HSE06 hybrid DFT run on Sc2In3AlN6 (Pmm2), O_N (site 4 of 6), substituted fraction x = 1/12 (remark: doubtful: the k-mesh, or the interpolation on it, may be too coarse) finished: calculated maximum bandgap in the neighbourhood of the Fermi energy = 1.900 eV
DFT-LDA run on IrRh (Pmmn), (110)-oriented surface, 11.0 Å thick finished: WF = 5.65 eV
DFT (PBEsol) run on MgAs2O6 (P-31m) finished: lowest optical phonon frequency at Γ (imaginary shown as negative) = 189.8 cm⁻¹, average high-frequency dielectric constant = 3.741, static refractive index n(0) averaged over directions = 1.934, optical anisotropy Δn (ne − no) = -0.231
HISS run on ZrNbNiP (P21/m), (010) surface, 3.6 Å film finished: DOS near EF (about ±0.2 eV) = 0.434 states/eV per atom
r2SCAN meta-GGA run on PrBi2O4I (P4/mmm) finished: DOS near EF (about ±0.4 eV) = 0.332 states/eV per atom, near-EF spin polarization = 96.21 %, maximum spin magnetic moment on a single atom = 1.813 μ_B
HSE06 hybrid DFT run on Hf4InN3 (P6_3/mmc), O_N (site 2 of 2), substituted fraction x = 1/18 finished: DOS near EF (about ±0.4 eV) = 0.228 states/eV per atom
HSE06 hybrid DFT run on Fe4Ni5 (I4/mmm) finished: calculated band gap = 0.00 eV
r2SCAN meta-GGA run on Mg6SSe5 (C2/m) finished: bulk modulus = 69 GPa